According to DFT-PBEsol, Al2Ni2TaTiSi2 (Pmm2, orthorhombic) has a formation enthalpy of -0.4 eV/atom.
At the rVV10 level, MnMg2IBr5 (Cm, monoclinic) shows a formation enthalpy of -1.5 eV/atom.
At the DFT-PBEsol level, CdCa2As2 (Cmc21, orthorhombic) shows a formation enthalpy of -1.0 eV/atom.
According to DFT-PBEsol, Pt2Nb (Immm, orthorhombic) has a formation enthalpy of -0.7 eV/atom.
According to r2SCAN+rVV10, Mo2W4C3 (Cm, monoclinic) (remark: doubtful: it includes the strain energy of another functional's geometry) has a formation enthalpy of -0.1 eV/atom.
At the DFT-r2SCAN level, NiPt5Fe6 (Immm, orthorhombic) shows a formation enthalpy of -0.3 eV/atom.
At the DFT-HSE06 level, Ga2Ge2O7 (C2/m, monoclinic) shows a formation enthalpy of -1.7 eV/atom.
According to vdW-DF3-opt2, Ca2SrBa3 (P4/mmm, tetragonal) (remark: doubtful: it includes the strain energy of another functional's geometry) has a formation enthalpy of 0.0 eV/atom.
According to rev-vdW-DF2, ZrHfSSe3 (Cm, monoclinic) has a formation enthalpy of -1.5 eV/atom.
At the DFT-r2SCAN level, ZnLiNaO2 (C2/m, monoclinic) shows a formation enthalpy of -1.7 eV/atom.
At the DFT-PBEsol level, CuAl2Se4 (I-42m) shows a formation enthalpy of -0.6 eV/atom.
At the DFT-PBEsol level, Co4Fe (P-3m1, trigonal) shows a formation enthalpy of 0.0 eV/atom.
At the DFT-HSE06 level, V2Pt3Pd (Cmmm) (remark: doubtful: it includes the strain energy of another functional's geometry) shows a formation enthalpy of -0.5 eV/atom.
At the DFT-r2SCAN level, Mo5WTa4 (P4/mmm, tetragonal) shows a formation enthalpy of -0.2 eV/atom.
At the DFT-r2SCAN level, a sheet of NbW3Te8 shows a formation enthalpy of -0.2 eV/atom.
At the r2SCAN+SOC level, WTi5 (Cmmm, orthorhombic) shows a formation enthalpy of 0.1 eV/atom.